rev-vdW-DF2 run on reaction N2H4* → 2 NH2* on Ir(111) precovered with 2.5 Me-amd per nm², 1.61 nm² cell, Me-amd: N,N'-dimethylacetamidinate finished: N-N distance in the transition state (breaking bond) = 1.86 Å, magnitude of the transition state's imaginary frequency (rigid slab) = 324 cm-1, net Bader charge on the adsorbate in the transition state = 0.01 e, zero-point correction to the forward barrier = -0.08 eV